DFT results

| Crystal | Space group | Case | Method | Remark | Near-Fermi-level density of states (DOS, window half-width ≈ 0.4 eV) [states/eV per atom] |
|---|---|---|---|---|---|
| tetragonal La8Sb5Si | I-4 | - | r2SCAN | - | 0.876 |
| tetragonal GeP | I4mm | neutral P interstitial, 32-atom cell | LDA | - | 0.266 |
| CaMgIn | I4/mmm | - | r2SCAN+rVV10 | - | 0.613 |
| tetragonal AsHf4Ir | P4/mcc | Ga(As) center, substitution level 1/4 | HSE06 | - | 0.721 |
| hexagonal AgC2Nb4Sn | P-6m2 | neutral Ag(Sn) center, 32-atom supercell | r2SCAN+D3(BJ) | - | 0.473 |
| D011 Al3Ni | - | Pd(Ni) center, substitution level 1/8 | v2-sregTM | - | 0.288 |
| tetragonal Ag4CaSr3 | P4/mmm | neutral V(Sr) center (site 1 of 3), 32-atom supercell | HISS | - | 0.588 |
| monoclinic CaCu12 | C2/m | - | r2SCAN+D4 | - | 0.299 |
| trigonal Bi2Pd6SbSr3 | P-3m1 | neutral Sb(Bi) center, 36-atom supercell | PBEsol | - | 0.326 |
| hexagonal Mo3S6Se2Ta | P-6m2 | P(S) center (site 3 of 3), substitution level 1/18 | GFN1-xTB (tight binding) | doubtful: it relaxed to a cell whose proportions differ from the given one's by over 8% | 0.460 |
| monoclinic Ge7Si2Sn3 | Cm | neutral V(Ge) center (site 2 of 7), 36-atom supercell | PBEsol | - | 0.202 |
| orthorhombic Hf2Ni4Si4Ti | Immm | - | vdW-DF3-opt1 | - | 0.428 |